rev-vdW-DF2 with spin-orbit coupling gives a 6-layer stack of MoS2 in AbA BcB CaC BcB AbA BcB stacking (sites lettered from the bottom, anions in capitals) (remark: not checked against measurements) a contribution of layer 6 from the bottom to the valence band maximum of 1 %, a CBM energy at 0.56 of the distance from Γ to K, referenced to the top-surface vacuum level of -4.616 eV, a contribution of layer 1 from the bottom to the conduction band minimum of 5 %, a contribution of layer 2 from the bottom to the conduction band minimum of 10 %, a contribution of layer 3 from the bottom to the conduction band minimum of 14 % and a contribution of layer 4 from the bottom to the conduction band minimum of 26 %.